Computed values

Al3PAs2 (space group No. 44); TPSS; ΔHf: -0.54 eV atom⁻¹
Ni2Fe3 (space group No. 12), -0.75% uniaxial strain along [001]; GGA-PBE; DOS near EF (about ±0.2 eV): 1.053 states/eV per atom; spin polarization P close to the Fermi level: -59.47 %; maximum atom-resolved spin moment: 2.619 Bohr magnetons; strain energy per atom: 0.728 meV per atom; axial stress under uniaxial loading (tensile positive): -2.464 GPa [lab value: unstrained Fe0.6Ni0.4 (alloy, Fm-3m): ordered moment 2.44 μB (polycrystal, for Fe, 298 K, disordered, neutron scattering)]
IrPtSi2 (space group Pmc21); PET-OMat-S (machine-learned potential); wavenumber of the lowest-lying optical phonon at the Brillouin zone centre (negative if imaginary): 50.92 cm^-1
BaAl2PbO6 (space group P4/mmm), at 1.5 GPa; GGA-PBE; DOS near EF (about ±0.2 eV): 0.489 states/eV per atom